Q: What does r2SCAN meta-GGA give for diffusion of rhenium in bulk iridium (remark: this method missed its lab check; not relaxed in its magnetic state)?
A: The Em of the substitutional Re–Ir vacancy pair is 3.38 eV.

Q: What does r²SCAN-D4//ωB97X-D3(BJ) give for the protonolysis reaction GaF3(g) + PH3(g) → Ga(PH2)F2(g) + HF(g) (remark: the same calculation in ωB97M-V missed its lab check on activation energies)?
A: The 298 K activation enthalpy for the singlet channel measured from the separated-reactant asymptote is 14.5 kJ mol⁻¹.

Task: estimate the HSE06 (relaxed in HSE06) result for interstitial H in amorphous In-Hf oxide (In:Hf = 5:1) (mean over sites) (remark: a learned potential made the glass; not checked against measurements; in r2SCAN it would probably ionise first at some sites).
Answer: lowest single-jump barrier, M–H → M′–H, charge -1 0.87 eV

Q: What does collision-limit rate theory on ωB97M-V//ωB97X-D3(BJ) give for the protonolysis reaction TiH3F(g) + H2(g) → TiH4(g) + HF(g) (remark: this method missed its lab check on rates; no saddle was found, and the real rate may be far lower)?
A: The log10 per-collision reaction probability (upper bound, 100 °C, high-pressure limit) is -32.4, the log10 per-collision reaction probability (upper bound, 200 °C, high-pressure limit) is -25.6, the log10 per-collision reaction probability (upper bound, 300 °C, high-pressure limit) is -21.1 and the log10 per-collision reaction probability (upper bound, 400 °C, high-pressure limit) is -18.0.

Q: What does RPBE at r²SCAN's lattice give for Zn on Ga's site next to interstitial H in CuAu-I ordered InGaAs2 in P-4m2 (In and Ga in alternate (001) planes (the real alloy is mostly random), charge 0, Cs symmetry, local vibrational mode: the 2nd highest of 3, a bend or wag of H across its bond to As)?
A: The harmonic frequency calculated in the 64-atom host supercell with one k-point is 509 cm⁻¹.

Q: What does r²SCAN-D4/SMD//B3LYP-D4 give for water attack on cluster-modeled SiGe (GeH2(SiH3)-SiH3) with Ge-Si bond rupture in aqueous solution (6 further explicit waters, in pure water, direct path with no adduct) (remark: this method missed its lab check; no saddle was found, so a constrained structure stands in for it)?
A: The Gibbs energy of the first transition state relative to the separated reactants (Ge-O forms, Ge-Si breaks and 2 H transfers, 25 °C) is 186.1 kJ/mol.

Q: What does ωB97X-D3(BJ) give for the complex of In(C2H5)3 with Zn(C2H5)(CH3) formed when In(C2H5)2(CH3) and Zn(C2H5)2 exchange ligands in the gas phase (singlet)?
A: The Zn-C bond distance (bond that forms during the reaction) is 1.99 angstrom and the Mayer bond order of the Zn–C bond formed in the reaction is 0.99.

Task: estimate the CCSD(T)//ωB97X-D3(BJ) result for the protonolysis reaction MoCl4(g) + HBr(g) → MoBrCl3(g) + HCl(g) (remark: the same calculation in ωB97M-V missed its lab check on activation energies; its basis overbinds saddles with such heavy atoms, so the barrier is probably too low).
Answer: activation enthalpy at 298 K relative to the separated reactants on the triplet surface 46.6 kJ mol⁻¹